Simulation summary

Sn4PbS2Se3 [Imm2] was studied in PET-OMat-S (machine-learned potential) (remark: doubtful: the cell and its end members may not have kept one structure), where its energy of mixing from Pb5S2Se3 and Sn5S2Se3 in the Immm structure equals 0.288 meV/atom.

Within DFT (r2SCAN), BaSrScNbO6 [Cm] (-0.5% (001) biaxial strain) is found to have a volume of 13.5 Å³ per atom.

Within DFT-PBEsol, InGa2Al2N5 [I-4m2] is found to have a volume of 11.7 Å³ per atom.

W2RuAl3 [P63/mmc] was studied in DFT (r2SCAN), where its resistivity from phonons at 300 K (in the basal plane) equals 44.65 μΩ cm, its resistivity from phonons at 300 K (along c) equals 25.12 μΩ cm, its electron-phonon coupling constant λ equals 0.305 and its electrons' mean free path at 300 K equals 5.671 nm.